Q: What does PBEsol give for MgScIrGe (space group #216)?
A: The enthalpy of formation is -0.6 eV/atom.